First-principles data

Formula, System, Theory, Remark, ¹⁷O QCC (C_Q) [MHz], Electric field gradient asymmetry parameter
amorphous InGaZnO4 of low density (5.24 g/cm³), "O atom (bonded to 2 In and 1 Ga at 1.82 to 2.14 Å), defect-free, quenched sample 3", r2SCAN meta-GGA, such values missed their lab check; a learned potential made the glass, 4.84, 0.43